Computed values

MACE-MPA-0 (machine-learned potential) predicts that Mn2BiSbSe4I2 in Cm has a transverse sound velocity v_t of the polycrystalline aggregate of 1.643 km s⁻¹ and a Debye temperature from elastic constants of 178.5 K.

DFT-r2SCAN predicts that GaAlO3 in R3 has a volume per atom of 9 Å³/atom.